Calculated properties

Cs3NiO2(O2)2 (P-1) was studied in r²SCAN+U, where its mass density equals 4.06 g/cc and its formation energy with respect to competing phases equals 23 meV atom⁻¹.

Ba₂V₃O₉ (P2₁) was studied in r²SCAN+U, where its mass density equals 4.54 g/cc and its formation energy with respect to competing phases equals -2 meV atom⁻¹.

Within r²SCAN+rVV10, lutetium hafnate (Lu₂Hf₂O₇) (P4̄m2) is found to have a mass density of 10.06 g/cc and an atomisation energy per atom of 7.58 eV per atom. In the lab, Lu2Hf2O7 (disordered fluorite, Fm-3m) shows a density of 9.4 g/cm³ (approximate value).

Within r2SCAN, Ca₃La₂Pb₃ (P6₃/mcm) is found to have a mass density of 6.04 g/cc, a formation energy with respect to competing phases of 26 meV atom⁻¹, an atomisation energy per atom of 3.57 eV per atom and a density of states at the Fermi level of 0.15 per eV per atom.

CrIr₃ (Pm3̄m) (spin-paired calculation) was studied in PBE, where its mass density equals 18.90 g/cc, its atomisation energy per atom equals 6.71 eV per atom and its density of states at the Fermi level equals 1.12 per eV per atom.

Within r²SCAN+rVV10, wurtzite-derived orthorhombic zinc tin nitride (Pna2₁) is found to have a mass density of 6.59 g/cc, a formation energy with respect to competing phases of -107 meV atom⁻¹ and an atomisation energy per atom of 3.84 eV per atom.

Within r²SCAN+rVV10, Cs2NiBr6 (P63mc) (no spin) is found to have a mass density of 4.71 g/cc and an atomisation energy per atom of 2.85 eV per atom.

Within r2SCAN, U₂ZrSe₃S₃ (P6̄2m) is found to have a mass density of 7.90 g/cc, a formation energy with respect to competing phases of 67 meV atom⁻¹, an atomisation energy per atom of 5.32 eV per atom and a density of states at the Fermi level of 0.02 per eV per atom.